DFT-r2SCAN predicts that cubic YNiCuSn (space group F-43m, No. 216) has an average Y Bader charge of 1.55 e, an average Ni Bader charge of -0.73 e, an average Cu Bader charge of -0.44 e and an average Sn Bader charge of -0.37 e.

r²SCAN+rVV10 predicts that monoclinic TlPbBiS3 (space group P21/m, No. 11) has an average Tl Bader charge of 0.60 e, an average Pb Bader charge of 1.04 e, an average Bi Bader charge of 1.36 e and an average S Bader charge of -1.00 e.

DFT-r2SCAN gives Ca2Pt3GaGe4 (space group P-4m2) an average Ca Bader charge of 1.44 e, an average Pt Bader charge of -1.23 e, an average Ga Bader charge of 0.25 e and an average Ge Bader charge of 0.14 e.

DFT-r2SCAN predicts that TlAlSiO4 (space group Pnma) has an average Tl Bader charge of 0.81 e, an average Al Bader charge of 2.59 e, an average Si Bader charge of 3.34 e and an average O Bader charge of -1.68 e.

r²SCAN+rVV10 gives orthorhombic RaAgAmSe3 (space group Cmcm, No. 63) an average Ag Bader charge of 0.15 e, an average Ra Bader charge of 1.50 e, an average Am Bader charge of 1.62 e and an average Se Bader charge of -1.09 e.

DFT-r2SCAN predicts that tetragonal Hf2MoIr (space group P4/mmm, No. 123) has an average Hf Bader charge of 1.42 e, an average Mo Bader charge of -1.03 e and an average Ir Bader charge of -1.81 e.

r²SCAN+rVV10 gives monoclinic C14H14O3 (space group P21, No. 4) an average C Bader charge of 0.17 e, an average H Bader charge of 0.09 e and an average O Bader charge of -1.22 e.

DFT-r2SCAN predicts that monoclinic Lu15ZrO24 (space group C2, No. 5) has an average Lu Bader charge of 2.17 e, an average Zr Bader charge of 2.53 e and an average O Bader charge of -1.46 e.

r²SCAN+U gives Cu3BrF4 (space group P-1) an average Cu Bader charge of 1.14 e, an average Br Bader charge of -0.46 e and an average F Bader charge of -0.74 e.

DFT-r2SCAN gives Sc6Zn5Sn (space group Cmmm) an average Sc Bader charge of 1.42 e, an average Zn Bader charge of -1.35 e and an average Sn Bader charge of -1.75 e.

DFT-r2SCAN gives tetragonal TiV2Mo5 (space group I4/mmm, No. 139) an average Ti Bader charge of 1.13 e, an average V Bader charge of 0.65 e and an average Mo Bader charge of -0.49 e.

r²SCAN+rVV10 predicts that orthorhombic Sr3As2O (space group Pbam, No. 55) has an average Sr Bader charge of 1.44 e, an average As Bader charge of -1.39 e and an average O Bader charge of -1.53 e.

DFT-r2SCAN gives La6Ni2Pd (space group Immm) an average La Bader charge of 0.80 e, an average Ni Bader charge of -1.43 e and an average Pd Bader charge of -1.93 e.

DFT-r2SCAN predicts that tetragonal RhIrGa2 (space group P4/mmm, No. 123) has an average Rh Bader charge of -0.60 e, an average Ir Bader charge of -0.96 e and an average Ga Bader charge of 0.78 e.

DFT-r2SCAN predicts that tetragonal ZrCoAs2 (space group P4/nmm, No. 129) has an average Zr Bader charge of 1.68 e, an average Co Bader charge of -0.09 e and an average As Bader charge of -0.79 e.

DFT-r2SCAN gives orthorhombic CaAu2Zn5 (space group Immm, No. 71) an average Ca Bader charge of 1.43 e, an average Au Bader charge of -1.11 e and an average Zn Bader charge of 0.16 e.

DFT-r2SCAN predicts that tetragonal ScZr2Ga9 (space group P4/mmm, No. 123) has an average Sc Bader charge of 1.40 e, an average Zr Bader charge of 1.29 e and an average Ga Bader charge of -0.44 e.

r²SCAN+U+rVV10 predicts that monoclinic RbBa2CrBr8 (space group P2/m, No. 10) has an average Rb Bader charge of 0.89 e, an average Ba Bader charge of 1.56 e, an average Cr Bader charge of 1.48 e and an average Br Bader charge of -0.68 e.

DFT-r2SCAN gives tetragonal Ba2Zn5In3 (space group P-4m2, No. 115) an average Ba Bader charge of 1.22 e, an average Zn Bader charge of -0.28 e and an average In Bader charge of -0.35 e.

DFT-r2SCAN predicts that Cr3GeN (space group P-421m) has an average Cr Bader charge of 0.91 e, an average Ge Bader charge of -1.02 e and an average N Bader charge of -1.70 e.

r²SCAN+rVV10 gives monoclinic C2H3F2NO (space group P21/c, No. 14) an average C Bader charge of 1.39 e, an average H Bader charge of 0.39 e, an average O Bader charge of -1.25 e, an average N Bader charge of -1.33 e and an average F Bader charge of -0.68 e.

DFT-r2SCAN predicts that monoclinic Y4NiAl (space group P21/m, No. 11) has an average Y Bader charge of 1.19 e, an average Ni Bader charge of -2.48 e and an average Al Bader charge of -2.28 e.

DFT-r2SCAN predicts that orthorhombic SrLaPt2 (space group Amm2, No. 38) has an average Sr Bader charge of 1.34 e, an average La Bader charge of 1.54 e and an average Pt Bader charge of -1.44 e.

DFT-r2SCAN predicts that orthorhombic ordered Ta0.75Nb0.25C (space group Cmmm, No. 65) has an average Ta Bader charge of 2.02 e, an average Nb Bader charge of 1.81 e and an average C Bader charge of -1.97 e.

DFT-r2SCAN gives triclinic CuAg2Zn9 (space group P-1, No. 2) an average Cu Bader charge of -0.18 e, an average Ag Bader charge of -0.29 e and an average Zn Bader charge of 0.08 e.

DFT-r2SCAN gives Pd4Cu3Bi (space group P4/mmm) an average Pd Bader charge of -0.30 e, an average Cu Bader charge of 0.22 e and an average Bi Bader charge of 0.54 e.

DFT-r2SCAN gives monoclinic Na2SeO3 (space group P21/c, No. 14) an average Na Bader charge of 0.88 e, an average Se Bader charge of 1.99 e and an average O Bader charge of -1.25 e.

DFT-r2SCAN gives Sr2HfNbO6 (space group C2/m) an average Sr Bader charge of 1.62 e, an average Hf Bader charge of 2.59 e, an average Nb Bader charge of 2.56 e and an average O Bader charge of -1.40 e.

DFT-r2SCAN predicts that Nb3Be2 (space group P4/mbm) has an average Nb Bader charge of 0.29 e and an average Be Bader charge of -0.06 e.

DFT-r2SCAN predicts that Sr4Pt3Cu (space group Pmm2) has an average Sr Bader charge of 1.33 e, an average Pt Bader charge of -1.52 e and an average Cu Bader charge of -0.77 e.

DFT-r2SCAN gives orthorhombic YCoGa (space group Pnma, No. 62) an average Y Bader charge of 1.56 e, an average Co Bader charge of -0.78 e and an average Ga Bader charge of -0.78 e.

DFT-r2SCAN predicts that monoclinic FePTe (space group P21/c, No. 14) has an average Fe Bader charge of 0.31 e, an average P Bader charge of -0.33 e and an average Te Bader charge of 0.02 e.